DFT results

SiGe3 (space group Imm2, orthorhombic), (010) slab, d_slab = 19.6 Å, hydrogen termination by HSE06 hybrid DFT → ionization potential 4.6 eV
WTiO4 (space group I-4m2), (100) surface, 5.9 Å film by DFT (PBE) → mean nearest-neighbour (NN) spacing 1.871 angstrom, film thickness (nucleus to nucleus) 5.938 angstrom, separation of the closest pair of atoms 1.708 angstrom
HgZnSeTe (space group P3m1, trigonal), neutral Se-site vacancy (V_Se), relative to the pure elements, supercell of 36 atoms by DFT (PBEsol) → E_form 1.9 eV
Sr2CaF6 (space group P-3m1), (11-20) surface, 5.9 Å film by DFT (PBEsol) → calculated band gap 5.6 eV